compound & symmetry & functional & density ρ [g/cm^3] & energy above the lowest-energy combination of other phases [meV/atom] & E_coh per atom [eV/atom] \\
\hline
ordered Sc₂Se₂.₅S₀.₅ & C2/m & DFT (r2SCAN) & 4.23 & 91 & 5.09 \\